Simulation summary

r²SCAN+U predicts that triclinic ZnV2O4 [P1, triclinic] has a C24 of -14.3 GPa, a C25 of 1.6 GPa, a C26 of 2.2 GPa, a C34 of -0.3 GPa, a C35 of -1.4 GPa and a C36 of -1.1 GPa.
r²SCAN gives La8Ag2Sn [C2/m] a C11 of 54.3 GPa, a C12 of 27.0 GPa, a C13 of 33.4 GPa, a C22 of 50.4 GPa, a C23 of 26.9 GPa and a C33 of 66.6 GPa.